First-principles data

CrCS (space group Pmn2_1), +1.6% (001) biaxial strain / DFT-LDA / volume: 10.8 Å3/atom
Na2AlInSi4O12 (space group C2), +2.4% (001) biaxial strain, out-of-plane dimension fixed / DFT (PBE) / me*: 0.45 m₀